Simulation summary

Crystal; System; Method; Remark; Result
Cl-covered Si(001)-2×1 with rebonded SB steps; reaction SiH3(g) + Cl* → SiH3Cl(g) (abstraction by a radical) at a surface Si atom that is rebonded to a step, 4.73 nm² cell; r²SCAN+rVV10; "not checked against measurements; an electron probably moves on adsorption; the surface has already gained unpaired spins"; E_ads before reaction (negative = bound) -0.75 eV
low-cristobalite SiO₂(101) carrying 4.9 single (Q³) SiOH groups per 100 Å²; reaction O-H* + GeMe4 → O-GeMe3* + CH4 (first ligand exchange), simulation cell of area 1.63 nm²; HSE06-D3(BJ)//r²SCAN+rVV10 with a CCSD(T) cluster correction; not checked against measurements; "adsorption energy E_ads of the reactant (negative = exothermic) -0.51 eV; E(separated products) − E(separated reactants) -1.22 eV; reaction energy ΔE from non-interacting reactants to adsorbed products, desorption not included -1.38 eV; desorption energy of the gas-phase product 0.17 eV"